DFT results

Q: What does r²SCAN+rVV10 give for a surface O atom (bonded to 3 Y; 0.3 Å below the surface's top heavy atom) of fluorinated bixbyite Y2O3(111), with 9.3 F per nm² (remark: one of several forms of this termination)?
A: The shortest O-Y bond distance is 2.16 Å and the longest O–Y bond length is 2.22 Å.